Simulation summary

Formula & Space group & Case & Method & Longest center-to-vertex distance in the As coordination polyhedron [Å] & Relative change in the (100) interplanar spacing [%] \\
\hline
RuAs4 & P21/c & -1% biaxial strain in the (100) plane & GGA-PBE & 2.601 & 0.873 \\